Calculations on the neutral V_S defect (site 1 of 4) in K2Sb4S7 (#15) (26 atoms per supercell, pure elements as reference) with rev-vdW-DF2 yield an E_f of 1.57 eV.
With MS2, we obtain for the neutral V_Se defect (site 1 of 3) in TaWSSe3 (#156) (24 atoms per supercell, pure elements as reference) (remark: doubtful: it includes the strain energy of another functional's geometry) an E_f of 2.54 eV.
With PBE, we obtain for a neutral Si-on-Ge antisite in GeSiO4 (Pmn21) (48-atom cell, from the pure elements) (remark: doubtful: it includes the strain energy of another functional's geometry) an E_f of -3.40 eV.
Calculations on the neutral V_Si defect in β-Si3N4 (#176) (supercell size: 28 atoms, chemical potential limit: N-rich) with PET-OMat-S+D3(BJ) (machine-learned potential) yield an E_f of 8.65 eV.
With SevenNet-l3i5 (machine-learned potential), we obtain for the neutral V_O defect (next to 3 Mg and 3 Zn) in ordered Mg0.6Zn0.4O (#12) (30 atoms per supercell, pure elements as reference) an E_f of 5.02 eV.
With SevenNet-l3i5 (machine-learned potential), we obtain for the neutral Li_i defect in LaYH6O6 (#174) (28 atoms per supercell, pure elements as reference) an E_f of -0.04 eV.
With r2SCAN, we obtain for the neutral Ge_Ta defect in A15 Ta3Ge (supercell size: 32 atoms, chemical potential limit: Ta-rich) an E_f of 0.98 eV.
With r2SCAN, we obtain for a neutral Li interstitial in Sn6GeSi5 (P1) (24-atom cell, from the pure elements) an E_f of -0.21 eV.
With r2SCAN, we obtain for the neutral V_Sb defect (4-fold site) in LaPd2Sb2 (#129) (30 atoms per supercell, pure elements as reference) (remark: doubtful: it includes the strain energy of another functional's geometry) an E_f of 0.77 eV.
With r2SCAN+rVV10, we obtain for the neutral Li_i defect in BiFe2AlO6 (#146) (40 atoms per supercell, pure elements as reference) (remark: doubtful: it includes the strain energy of another functional's geometry) an E_f of -1.58 eV.
Calculations on the neutral H_i defect in TeSe5 (#1) (supercell size: 36 atoms, chemical potential limit: Te-rich) with PBE+D3 (remark: doubtful: it includes the strain energy of another functional's geometry) yield an E_f of 1.00 eV.
With MACE-MPA-0+D3(BJ) (machine-learned potential), we obtain for the neutral V_Se defect in WSSe (#187) (24 atoms per supercell, pure elements as reference) an E_f of 2.63 eV.
With PBEsol, we obtain for the neutral V_Sb defect (site 2 of 5) in Al6Sb5As (#6) (24 atoms per supercell, pure elements as reference) an E_f of 3.32 eV.
Calculations on the neutral V_Ni defect (next to 4 Fe and 8 Ni) in FeNi6Sb (#123) (32 atoms per supercell, pure elements as reference) with PET-OMat-S (machine-learned potential) yield an E_f of 1.84 eV.
Calculations on the neutral Cd_i defect in ordered CdS0.5Se0.5 (#166) (28 atoms per supercell, pure elements as reference) with PBE+D3 (remark: doubtful: it includes the strain energy of another functional's geometry) yield an E_f of 2.19 eV.
With rev-vdW-DF2, we obtain for the neutral S_W defect (next to 6 Se) in ordered WS0.5Se1.5 (#31) (24 atoms per supercell, pure elements as reference) an E_f of 4.48 eV.